formula	system	functional	remark	out-of-plane 2D polarization (positive upward) [pC/m]	electrostatic potential step (vacuum above minus below) [V]
α-In2Se3-type In2SSe2 monolayer ordered S-In-Se-In-Se upward	relaxation started from the polar configuration with the tetrahedral metal site below the octahedral one	HSE06 on r2SCAN+rVV10 geometries	not checked against measurements; another form is lower than the polar one	-11.54	-1.304